First-principles data

* (100)-oriented Ba₂UCuO₆ surface in I4/m, No. 87, 5.7 Å film: DFT-r2SCAN (remark: doubtful: the result may have an error that comes from the set-up or the analysis) maximum local spin moment 0.531 Bohr magnetons
* La3MnGaSe7 in P63: r2SCAN+rVV10 (remark: not the ground state) maximum local spin moment 4.469 Bohr magnetons
* EuI2 in P21/c, (010) surface, 8.1 Å film: HISS maximum local spin moment 6.982 Bohr magnetons
* Co₃Tl₂O₈ in C2/m, No. 12: DFT-HSE06 maximum local spin moment 0.300 Bohr magnetons